DFT results

When CaLaAg2O4 [P4/mmm] is calculated with DFT (r2SCAN), the E<sub>f</sub> is -1.86 eV/atom.